According to WC, Al₂Ti₂O₇ [C2/c, No. 15] (under 12 GPa pressure) has a calculated smallest direct gap of 3.213 eV. At the SOGGA level, Ba3NiN2O [P4/mmm] shows a magnetic moment of 0.25 μB/atom. According to vdW-DF-cx, LuAu₂ [P6/mmm, No. 191] (under uniaxial strain of +1.2% in the [0001] direction) has a lowest optical phonon at the zone centre (negative if imaginary) of 50.18 cm⁻¹. According to DFT (r2SCAN), MgPb3Sn2Se6 [P3m1] (-2% uniaxial strain along [11-20]) has an energy relative to the unstrained cell of 2.047 meV/atom and a uniaxial stress, positive in tension of -1.213 GPa. At the HISS level, TiRuNiSi₃ [Pm, No. 6] shows a density of states within about 0.4 eV of the Fermi level of 0.300 states/eV per atom. At the PET-OMat-S (machine-learned potential) level, Heusler MnNi₂Sb (under uniaxial strain of +1% in the [001] direction) shows an energy relative to the unstrained cell of 0.047 meV/atom and a uniaxial stress, positive in tension of 0.088 GPa. According to DFT (r2SCAN), Mn₂SbBi [R3̄m, No. 166] (same cell size and shape as Sc₂SbBi) has a mean distance to the nearest neighbour of 2.943 Å and a mean distance from the Mn site to its 6 nearest neighbours of 2.974 Å. At the DFT (r2SCAN) level, Au₄TeO₅ [I4mm, No. 107] shows a volume of 15.6 Å³/atom. According to PET-OMat-S (machine-learned potential), Ta₃Fe [Pm3̄n, No. 223] has a formation energy of -0.04 eV/atom. According to HISS, CaRuCuSi₂ [C2, No. 5] has a density of states within about 0.4 eV of the Fermi level of 0.333 states/eV per atom. According to GW (G0W0 from r²SCAN), La₂SSe₂ [C2/m, No. 12] has a calculated band gap of 3.01 eV. According to DFT-PBEsol, Fe4PtPd2Ni3 [P4mm] has a magnetic moment of 1.37 μB/atom.